1. Sr3NiIr2O9 (P-3m1): r2SCAN+U absolute value of the spin moment μ_S at the Ni site (SOC included) 1.71 Bohr magnetons, absolute value of the spin moment μ_S at the Ir site (SOC included) 0.78 Bohr magnetons, absolute value of the spin moment μ_S at the O site (SOC included) 0.16 Bohr magnetons, total spin magnetic moment with spin-orbit coupling 5.61 μB per formula unit
2. Sc2Ta4Al3C3 (C2/c): r²SCAN orbital-resolved DOS at E_F for Sc 3d (eV⁻¹ per Sc atom) 0.94, orbital-resolved DOS at E_F for Ta 5d (eV⁻¹ per Ta atom) 0.79, orbital-resolved DOS at E_F for Al 3p (eV⁻¹ per Al atom) 0.24, orbital-resolved DOS at E_F for C 2p (eV⁻¹ per C atom) 0.10
3. RuPt2Al4 (R-3m): r²SCAN L* 75, a* value -7, b* 0.00, chroma C* 7
4. Cs2LiPuBr6 (P-3m1): HSE06 calculated minimum direct energy gap 3.54 eV
5. RaCo2(PO4)2·H2O (C2): r2SCAN+U NN H–O separation 0.97 Å, NN P–O separation 1.53 Å, NN Co–O separation 2.02 Å, NN Ra–O separation 2.83 Å
6. Ca2BiF (P21/c): r2SCAN+rVV10 NN Ca–F separation 2.27 Å, NN Ca–Bi separation 3.18 Å
7. Fe7(AsO4)6 (P-1): r2SCAN+U average QTAIM atomic volume of Fe 9.1 Å³, average QTAIM atomic volume of As 7.6 Å³, average QTAIM atomic volume of O 14.2 Å³
8. CdAu2F12 (C2/c): r2SCAN shifted to the HSE06 gap refractive index in the long-wavelength limit 1.75, ion-clamped dielectric constant 3.07, n(589 nm) 1.80, Δn (long-wavelength limit) 0.020, refractive-index anisotropy at 589 nm 0.020, Abbe number V_d 24
9. Sr2CaTaO6 (C2/m): r²SCAN enthalpy of formation -3.04 eV per atom
10. VSb3(PO4)4 (Pm): r2SCAN+U hole effective mass along the b axis 0.61 m_0, m_h at 4° to the (100) plane normal 4.4 m_0, hole eff. mass (4° from c) 16 m_0
11. Rb4PaF10 (C2/m): r²SCAN calculated E_gap 2.05 eV
12. La4SnAs2Te (P2/m): r2SCAN+rVV10 density of states at the Fermi energy 0.23 per eV per atom